compound  symmetry  system  method  remark  result  measured
m-HfO2  -  (001)-oriented surface, 13.1 Å film  PW91  -  electron affinity 3.17 eV  HfO2 (phase not stated): electron affinity = 2.7 eV
AlTiPr2O6  #148  -  MACE-MPA-0 (machine-learned potential)  -  bulk elastic modulus 173 GPa  -
Ca4Bi2O  I4/mmm  -  DFT (LDA)  -  direction-averaged hole mass mh (harmonic mean) 0.181 m_e  -
Mo3VN4  #164  Mn_V center, 1 in 4  DFT (PBEsol)  doubtful  DOS within ~0.4 eV of EF 0.452 states/eV per atom  -
hexagonal TiB2  -  V_B (q = 0) center, 24-atom cell  DFT (PBEsol)  -  DOS within ~0.4 eV of EF 0.271 states/eV per atom  -
Ga3InSb4  #215  -  PET-OMAD-S (machine-learned potential)  -  G_VRH 25.14 GPa; Hill-averaged Young's modulus 64.15 GPa; highest zone-center phonon frequency of the computed cell 206.7 cm^-1; ΔH_mix relative to InSb (F-43m) and GaSb (F-43m) 11.88 meV/atom; polycrystalline Poisson's ratio ν (Hill average) 0.276; empirical Vickers hardness estimate 3.796 GPa  -
TiWAl4  I-4m2  -  DFT (PBE)  -  a-axis length 3.943 Å; lattice constant c 23.99 Å  -
Nb3CN2  #12  (100)-oriented surface, 9.4 Å film  DFT (PBEsol)  -  DOS within ~0.2 eV of EF 0.477 states/eV per atom  -
InNaSe2  #166  (11-20)-oriented surface, 7.9 Å film  vdW-DF  -  IP 5.47 eV  -
Zn5S4Te  I-4m2  -  DFT (PBE)  -  bulk elastic modulus 64 GPa  -
w-BN  P63mc  (11-20) surface, 6.4 Å film  HSE06@PBE  -  calculated band gap Eg 5.07 eV  bulk BN (hexagonal, P63/mmc): band gap = 5.8 eV (298 K)
SnAgAu2  #63  (001)-oriented surface, 12.3 Å film  DFT (r2SCAN)  doubtful  DOS within ~0.2 eV of EF 0.296 states/eV per atom  -